G0W0@ωB97X-D3(BJ)//ωB97X-D3(BJ) run on gaseous SnOI2, name: diiodooxotin (remark: not checked against measurements) finished: electron binding energy of occupied level 2, numbered downward from the highest with degenerate levels taken together = 10.0 eV, electron binding energy of occupied level 3, numbered downward from the highest with degenerate levels taken together = 10.5 eV, electron binding energy of occupied level 4, numbered downward from the highest with degenerate levels taken together = 10.7 eV, electron binding energy of occupied level 5, numbered downward from the highest with degenerate levels taken together = 10.7 eV, electron binding energy of occupied level 6, numbered downward from the highest with degenerate levels taken together = 11.5 eV, electron binding energy of occupied level 7, numbered downward from the highest with degenerate levels taken together = 11.8 eV
HSE06 hybrid DFT run on anatase TiO2, N at the O position adjacent to N at the O position, charge -1, spin 1/2, about C1 symmetry, nucleus: N with 3 Ti at 1.96 to 2.05 Å, part of the defect and with the most spin (remark: this charge is never the stable one) finished: a_iso(¹⁴N) = 19.9 MHz, ¹⁴N anisotropic hyperfine constant b (A∥ = a + 2b) = 33.9 MHz, ¹⁴N NQCC = 5.62 MHz, EFG asymmetry parameter η = 0.02, site spin magnetisation (Voronoi-cell integration) = 0.781 electrons, s contribution to the site's PAW-sphere spin magnetisation = 0.017 electrons
RPBE//rev-vdW-DF2 run on SiFCH3* dissociation to CH3* and SiF* on the Si termination of ZrSi2(021) (c < a < b setting) (remark: not checked against measurements) finished: Δ_rE for separately adsorbed species = -0.39 eV
TASK on r²SCAN geometries run on GaAlAs2 in the P-4m2 structure with 6.25% substitution of Ga by Be (6.8×10²⁰ cm⁻³), long-range-ordered alloy, regularly spaced neutral dopants, constrained to the pristine r2SCAN cell, no SO coupling (remark: not checked against measurements) finished: valence-band shift ΔE_v relative to the undoped crystal, aligned at the host cores = 0.065 eV, Bloch spectral weight of the VB edge = 99 %, percentage contribution of beryllium to the valence band maximum (VBM) = 0.6 %, shift of the conduction band minimum on doping, referenced to the host atomic cores = 0.079 eV, conduction-band-edge spectral weight after doping = 93 %, Be character at the bottom of the conduction band = 0.3 %
RPBE//r²SCAN+rVV10 run on Ge(111) with one F bonded to every outermost Ge atom, etch step (*Ge)3GeF + NH3(g) → (*Ge)3Ge(NH2) + HF(g) (NH3 replacing F), surface area of 1.25 nm² per cell (remark: not checked against measurements) finished: E_ads of the reactant prior to reaction (more negative = stronger binding) = -0.22 eV, energy change of reaction, separated reactants to products after desorption = 0.31 eV, reaction energy before product desorption, relative to the separated reactants = 0.20 eV, desorption energy of the product molecule = 0.11 eV
ωB97M-V//r²SCAN+rVV10 run on YF3(010) surface, reaction YI3* → Y vacancy + YI3(g) at a top Y atom (originally bonded to 8 F), surface area of 1.66 nm² per cell (remark: not checked against measurements) finished: desorption energy of the volatile etch product = 6.55 eV
LC-ωPBE-D3(BJ)/SMD//B3LYP-D4 run on aqueous Si-O bond scission in Si(OSiH3)(CH3)2-OSiH3 (low-k OSG cluster model) by 2 HF, 1 M pre-complexed etchant, +3 explicit H2O, direct reaction, no adduct formed (remark: this method missed its lab check; the change with temperature is unreliable) finished: log₁₀(k_TST/s⁻¹) per bond (80 °C, [preassociated etchant] = 1 M) = -0.8
LAK with a full core hole on r²SCAN geometries run on amorphous InGaZnO4 of low density (4.75 g/cm³), O atom (neighbours Ga at 1.84 Å (which has 4 O), In at 2.12 Å (5 O), In at 2.12 Å (5 O)), defect-free, quenched sample 5, 1 eV broadening, energy scale calibrated to ZnO's measured peak (remark: such values missed their lab check; a learned potential made the glass) finished: oxygen K-edge XAS onset (0.25 Mb cross-section threshold) = 532.03 eV, centre of gravity of the oxygen K-edge X-ray absorption spectrum over 528–548 eV = 538.19 eV, E_peak of the O K-edge absorption (single peak) = 535.9 eV
r2SCAN meta-GGA run on amorphous Ga-Zn oxide (Ga:Zn = 2:1), O atom (bonded to 3 Ga; 2.54 Å from the defect) at an O vacancy holding one H (charge +1; as H on metal; the missing O was bonded to 2 Ga and 1 Zn; nearest metals Ga at 1.9 Å, Zn at 2.0 Å, Ga at 2.5 Å, Ga at 2.5 Å and Zn at 3.5 Å) (remark: not checked against measurements; a learned potential made the glass; includes a lasting rearrangement of the glass; without the cell's charged background, about 0.2 eV higher per unit of positive charge; with the core hole its sign may differ) finished: initial-state chemical shift of the O 1s binding energy from its mean in the defect-free film = 1.13 eV, defect-induced initial-state shift in the O 1s binding energy of the same atom = 0.65 eV
rev-vdW-DF2 run on CH2CCH(CH2)O on the (100) surface of iridium finished: shortest C-Ir distance (adsorbate C, surface Ir) = 2.04 Å, shortest O-Ir distance (adsorbate O, surface Ir) = 1.94 Å, longest intra-adsorbate C-C bond length = 1.54 Å, internal C-O bond length of the adsorbate = 1.41 Å
rev-vdW-DF2 run on reaction Al(acac)(CH3)* → Al(CH3)* + acac* on Al/Cu-terminated η2-CuAl(001) (axes b < c < a), acac: acetylacetonate (remark: this method puts whole depositions too far uphill) finished: Δ_rE for separately adsorbed species = 1.27 eV
PBE0-D3(BJ)//ωB97X-D3(BJ) run on gas-phase dissociative electron attachment e⁻ + SnCpCl3 → SnCpCl2⁻ + Cl (remark: not checked against measurements) finished: thermochemical threshold E_th(0 K) = -0.09 eV
LAK on r²SCAN geometries run on amorphous In2O3, In atom (bonded to 6 O; 2.64 Å from the defect) at interstitial H (charge +1; as a hydroxyl; nearest metals In at 2.5 Å, In at 2.6 Å, In at 2.7 Å, In at 2.8 Å and In at 3.0 Å) (remark: such values missed their lab check, which had only other elements; a learned potential made the glass) finished: ¹¹⁵In NMR quadrupolar coupling parameter C_Q = -153 MHz
collision-limit rate theory on ωB97M-V//ωB97X-D3(BJ) run on homogeneous gas-phase protolytic reaction between In(CH3O)2F and CH3OH producing In(CH3O)3 and HF (remark: this method missed its lab check on rates; no saddle was found, and the real rate may be far lower) finished: log10 of the upper-bound bimolecular rate constant in cm³/(molecule·s) at 100 °C (high-pressure limit) = -15.7, log10 of the upper-bound bimolecular rate constant in cm³/(molecule·s) at 200 °C (high-pressure limit) = -14.6, log10 of the upper-bound bimolecular rate constant in cm³/(molecule·s) at 300 °C (high-pressure limit) = -13.9, log10 of the upper-bound bimolecular rate constant in cm³/(molecule·s) at 400 °C (high-pressure limit) = -13.4
harmonic transition-state theory on rev-vdW-DF2 run on SiI2CH2CHCH2(ads) → SiICH2CHCH2(ads) + I(ads) on CoSi2(110) with mixed Co/Si termination (remark: this method missed its lab check on barriers) finished: log10 k_fwd (s⁻¹) at 200 °C = 11.7, log10 k_fwd (s⁻¹) at 300 °C = 11.9, log10 k_fwd (s⁻¹) at 400 °C = 12.0
rev-vdW-DF2 run on Ru(0001) with 0.25 ML of O in hcp hollows, (2×2), band of the bend of CH bonded to two C and Pt (the 2nd highest in wavenumber of 7 such; one mode per cell) at the reacting site after the step Pt(MeCp)Me3 → Pt(MeCp)Me2* + Me*, in-plane cell area of 1.0 nm² (remark: such values missed their lab check in r2SCAN+rVV10; the product may have lower forms) finished: ν̃_harm = 1201 1/cm
harmonic transition-state theory on rev-vdW-DF2 run on the reaction Pt(CH3)2(Cp)* → Pt(CH3)2* + (Cp)* on Pt(111) (remark: this method missed its lab check on barriers) finished: base-10 logarithm of the per-site reverse rate constant in s⁻¹ at 300 °C and unit coverages = 5.5
HSE06 hybrid DFT run on Mg+Ta co-substituted ZrO2 with the tetragonal P42/nmc structure (cation-site fractions: 6.25% Mg, 12.5% Ta), no applied stress, one SQS realization with cell contents Zr26Ta4Mg2O64 (remark: the same calculation in r2SCAN+rVV10 missed its lab check; the tetragonal cell is distorted, and is tetragonal only on average) finished: mean static relative permittivity at constant strain = 49.4, smallest principal value of ε_r^S (static) = 19.5, intermediate principal static dielectric constant at constant strain = 56.6, highest principal component of the static clamped-strain permittivity = 72.0
DD-PBE0 on HSE06 geometries run on alpha-Al2O3, Ta at the Al position, charge +1, spin 1/2, about C1 symmetry, nucleus: Al with 6 O at 1.84 to 1.99 Å, 3.54 Å from the atom with the most spin (remark: the isotropic part lacks core polarization) finished: a_iso(²⁷Al) = 22.4 MHz, axial part b of the aluminum-27 hyperfine interaction (A∥ = A_iso + 2b) = 1.61 MHz
DD-PBE0 on HSE06 geometries run on wurtzite AlN, Sc at the Al position adjacent to a vacancy on the N sublattice, charge +2, spin 1/2, about Cs symmetry, nucleus: Al with 3 N at 1.82 to 1.84 Å, 3.25 Å from the atom with the most spin, mean of 2 alike (remark: the isotropic part lacks core polarization) finished: a_iso(²⁷Al) = 44.1 MHz, axial part b of the aluminum-27 hyperfine interaction (A∥ = A_iso + 2b) = 12.6 MHz
RPBE//r²SCAN+rVV10 run on β-Si3N4(0001) with 6.0 NH2 and 6.0 NH per nm², etch step (*N)2(*NH)Ge(NH2) + HCl(g) → (*N)2(*NH)GeCl + NH3(g) (HCl replacing NH2; Ge in place of the reacting Si atom), 1.50 nm² cell (remark: r2SCAN+rVV10 missed its lab check on barriers; a higher saddle may lie on the way; the saddle covers only a later part of the step) finished: E_TS (relative to separated reactants) = 0.72 eV
harmonic transition-state theory on RPBE//rev-vdW-DF2 run on the reaction Al(CH3)F* → Al(CH3)* + F* on Rh(100) finished: log10 k_fwd (s⁻¹) at 200 °C = 4.4, log10 k_fwd (s⁻¹) at 300 °C = 6.0, log10 k_fwd (s⁻¹) at 400 °C = 7.1, base-10 logarithm of the per-site reverse rate constant in s⁻¹ at 300 °C and unit coverages = 10.8
r²SCAN-D4/SMD//B3LYP-D4 run on Hf-O bond-breaking reaction in wet etching of Hf silicate by aqueous HCl (cluster model HfF3-OSi(OH)3), microsolvated by 3 additional H2O, c(preassociated etchant) = 1 mol/L, entering ligand first adds to the metal center (remark: this method missed its lab check; includes the metal's uptake of water; the metal may hold too few waters; forms with a further bridge, which can be much lower, were left out) finished: ΔG_RC relative to isolated reactants (T = 25 °C) = -77.2 kJ mol⁻¹, ΔG‡(TS1) vs. separated reactants (Hf–Cl formation, 25 °C) = -35.6 kJ mol⁻¹, ΔG of the first intermediate (bond unbroken, new non-aqua ligand on the metal) vs. separated reactants at 25 °C = -64.1 kJ mol⁻¹, ΔG(separated reactants → Int2) at 25 °C, with the bond still intact and a new ligand other than water on the metal = -66.1 kJ mol⁻¹, Gibbs free energy change from the isolated reactants to transition state 3 (hafnium–oxygen bond scission) at 25 °C = -45.7 kJ mol⁻¹
DFT (PBEsol) run on antipolar Pbca phase of Hf0.5Zr0.5O2 with Sc substituted on 12.5% of the cation sites and 3.12% of the O sites vacant for charge compensation, ε_xx = ε_yy = +2% referred to the polar phase's (001) plane, this phase's own lowest-energy orientation, one SQS realization, Hf14Zr14Sc4O62 (remark: not checked against measurements) finished: min(a_pc, b_pc, c_pc) = 4.950 Å, intermediate axis length of the pseudocubic unit cell = 5.138 Å, longest pseudocubic lattice parameter = 5.313 Å